monoclinic Ga1 In1 O4 Zn1 in P2/m, No. 10, magnesium–tungsten complex (Mg$_\text{Zn}$–W$_\text{In}$), Ga and Zn ordered in rows, charge +3, on the In site with 6 O at 2.15 to 2.21 Å, atom: W with 6 O at 1.87 to 2.05 Å, part of the defect by r2SCAN ΔSCF (remark: such values missed their lab check, which had only other elements) => initial-state term of ΔE$_B$(W 4f) (reference: W on the Ga site, defect charge +3) -0.18 eV